Calculated properties

## gamma-cuprous bromide (No. 216)
r2SCAN0 results
E_f: -0.60 eV per atom
experiment: formation enthalpy -105 kJ/mol (zincblende, 298 K)

## monoclinic Ga4SnSe7 (No. 7)
optB88-vdW results
E_f: -0.57 eV per atom